DFT results

LDA predicts that LiBeP [F4̄3m] has a mean electron effective mass of 0.29 m_e. HSE06 predicts that HgCd₄STe₄ [R3m] has a mean electron effective mass of 0.08 m_e. SCAN+rVV10 predicts that AlNbO4 [F-43m] (remark: doubtful) has a mean electron effective mass of 2.25 m_e. r2SCAN predicts that LaHS₂ [P2₁/m] has a mean electron effective mass of 2.16 m_e. LDA (VWN) gives NaICl₂ [R3̄m] a mean electron effective mass of 0.78 m_e. PBEsol predicts that Ag3Al2GaO6 [C2/m] has a mean electron effective mass of 0.44 m_e. optPBE-vdW predicts that MgAgInTe₃ [Cm] (remark: doubtful: the gap is so narrow that the bands may be inverted) has a mean electron effective mass of 0.07 m_e. r2SCAN gives CuAlSnTe₄ [I4̄] a mean electron effective mass of 0.39 m_e. HSE06+D3(BJ) predicts that Hg4BrCl5I2 [Fmm2] (remark: doubtful: it relaxed to a cell whose proportions differ from the given one's by over 8%) has a mean electron effective mass of 0.27 m_e. LDA (VWN) gives YCuOSe [P4/nmm] a mean electron effective mass of 0.23 m_e. PBEsol+D3(BJ) gives CsKLi2Te2 [P-3m1] a mean electron effective mass of 0.47 m_e. SOGGA gives HgBe₄SSe₄ [R3m] (remark: doubtful) a mean electron effective mass of 0.23 m_e. r2SCAN gives Zn₆S₅O [Pm] a mean electron effective mass of 0.22 m_e. PBEsol gives BaCa₈As₆ [R3̄] a mean electron effective mass of 0.69 m_e. SOGGA11 predicts that Ra₂SrS₃ [Immm] (remark: doubtful) has a mean electron effective mass of 0.57 m_e. r2SCAN gives Ag₂PbTiS₂Se₂ [C2] (remark: doubtful) a mean electron effective mass of 0.86 m_e. r2SCAN gives MgCd₂STe₂ [P3m1] a mean electron effective mass of 0.15 m_e. AM05 gives Al3PO7 [R3m] a mean electron effective mass of 0.43 m_e. SCAN+rVV10 predicts that Ca₂CdO₃ [Immm] has a mean electron effective mass of 0.35 m_e. r2SCAN+D3(BJ) predicts that CaAgSeCl [R3̄m] has a mean electron effective mass of 0.38 m_e. LDA gives Hg₃GeO₄ [P1] a mean electron effective mass of 0.60 m_e. mBEEF predicts that TiRhAs [F4̄3m] has a mean electron effective mass of 0.60 m_e. PBEsol gives Li₂TaNbSe₆ [R3] a mean electron effective mass of 0.36 m_e. MGGAC gives AuIrS2 [R-3m] a mean electron effective mass of 0.44 m_e.